Computed values

Within DFT (PBE), a sheet of Hf2Zr2Te3Se3S2 is found to have an enthalpy of mixing from the two-dimensional end members Hf$_{2}$Zr$_{2}$Se$_{3}$S$_{5}$ and Hf$_{2}$Zr$_{2}$Te$_{5}$Se$_{3}$ of the same structure type of 0.164 meV atom⁻¹.